The reaction [C5H7O2]* + Mo(NtBu)2(NMe2)2 → NMe2* + [C5H7O2]Mo(NtBu)2(NMe2)* (Mo(NtBu)2(NMe2)2 = bis(tert-butylimido)bis(dimethylamido)molybdenum) at a full inhibitor layer of acetylacetone (enol) (bound by Hacac → C5H7O2* + ½ H2; 3.4 per nm²) on clean (100)-oriented TiN surface (1.78 nm² slab cell, gas phase at 10 Pa) was studied in transition-state theory on optB88-vdW//r2SCAN+rVV10 (remark: not checked against measurements; from a constrained structure, not a true saddle; its electronic state is in doubt; the final products' energy is unknown; with estimated vibrations), where its log10 of the net rate per site in s⁻¹, ignoring competing reactions (150 °C) equals -58.2, its log10 of the net rate per site in s⁻¹, ignoring competing reactions (250 °C) equals -48.4 and its log10 of the net rate per site in s⁻¹, ignoring competing reactions (350 °C) equals -41.8.